{"compound": "TaZr2TiN2", "space_group": "Amm2", "method": "r²SCAN", "energy of formation [eV per atom]": -1.30}